Simulation summary

C14H28CuN2O12S2 (space group No. 2) by r2SCAN+rVV10 -> Nv at 300 K 4.1e+20 cm^-3, ΔE to next VB (same spin) 0.01 eV, magnitude of the VBM offset between spin channels 0.01 eV
Rb4RuO4 (space group C2/m) by r2SCAN -> DOS effective mass md* of the conduction band 12 mₑ, effective density of states in the conduction band at 300 K 1.1e+21 cm^-3, energy offset of the next same-spin conduction band 0.67 eV, effective hole mass 42 mₑ, density-of-states mass md* for holes 16 mₑ, Nv at 300 K 1.7e+21 cm^-3
Ra2HgO2Br2 (space group No. 12) by r2SCAN+rVV10 -> 5d-projected electron count per Hg site in the occupied bands 9.6, DOS-weighted average of E − E_VBM over occupied Hg 5d states -5.40 eV, 2p-projected electron count per O site in the occupied bands 5.3, DOS-weighted average of E − E_VBM over occupied O 2p states -1.15 eV, 4p-projected electron count per Br site in the occupied bands 5.8, DOS-weighted average of E − E_VBM over occupied Br 4p states -1.50 eV
BaCaMg2In4 (space group No. 166) by r2SCAN -> unscreened Drude plasma energy 3.35 eV, lowest unscreened intraband plasma energy over electric-field directions 2.92 eV, energy of the lowest-lying plasmon 10.33 eV, −ε′/ε″ (633 nm) 0.32, solar energy absorption of an opaque layer 34 %, VLT (10 nm film) 19 %
In2VCl5 (space group No. 44) by r2SCAN+U+rVV10 -> formation enthalpy -1.15 eV atom⁻¹
Mg4Co7P6 (space group No. 229) by r2SCAN -> unscreened Drude plasma energy 2.04 eV, energy of the lowest-lying plasmon 20.40 eV, solar energy absorption of an opaque layer 47 %, VLT (10 nm film) 20 %, mean ε2 over 800–2500 nm (interband only, no Drude term) 23
Fr6I2Cl3 (space group No. 12) by HSE06 -> calculated VBM–CBM gap 0.00 eV
Zr4C3As (space group P63/mmc) by r2SCAN -> bulk elastic modulus 196 GPa
SrPa2N4 (space group No. 63) by r2SCAN -> energy offset between the first and second valence bands 0.40 eV
Ag2Au9Zn (space group No. 123) by r2SCAN -> Ag 4d projected DOS at the Fermi level (states/eV per Ag atom) 0.035, Au 5d projected DOS at the Fermi level (states/eV per Au atom) 0.097, Zn 3d projected DOS at the Fermi level (states/eV per Zn atom) 0.004
Pr8B7Cl7 (space group P-1) by r2SCAN (remark: metallic, and in good metals electrons carry most of the heat) -> K/μ 1.54, P-wave velocity VP 4.39 km s⁻¹, transverse acoustic velocity 2.59 km s⁻¹, average speed of sound 2.87 km s⁻¹, ΘD 311 K, theoretical minimum κL 0.70 W m⁻¹ K⁻¹
K3BeH5 (space group I4/mcm) by r2SCAN -> zz component of the Be electric-field-gradient tensor in its principal axis system -0.051 ×10²¹ V/m², Be quadrupolar asymmetry parameter ηQ 0.00, abs(CQ) for Be 0.066 MHz, highest NQR transition frequency for Be 0.033 MHz
Zr3Ti (space group No. 194) by r2SCAN -> ωp 3.73 eV, r.m.s. Fermi speed 3.90 ×10⁵ m/s, figure of merit ρ0λ 14.9 ×10⁻¹⁶ Ω m², lowest free-carrier plasma energy 3.68 eV, maximum plasma frequency 3.84 eV, ρλ product along the best axis 12.5 ×10⁻¹⁶ Ω m²
C18H12Br5Fe2N6S6 (space group No. 146) by r2SCAN+rVV10 -> ΔE_hull 238 meV atom⁻¹, E_coh per atom 4.79 eV atom⁻¹, density 2.31 g/cm3
Eu2O2(CN2) (space group P-3m1) by r2SCAN -> imaginary part of the dielectric constant due to interband transitions at 3 eV 0.38, imaginary part of the dielectric constant due to interband transitions at 5 eV 1.8
MgNiPdGa (space group No. 216) by r2SCAN (remark: metallic, and in good metals electrons carry most of the heat) -> K/μ 4.20, P-wave velocity VP 4.78 km s⁻¹, transverse acoustic velocity 2.03 km s⁻¹, average speed of sound 2.30 km s⁻¹, ΘD 285 K, theoretical minimum κL 0.86 W m⁻¹ K⁻¹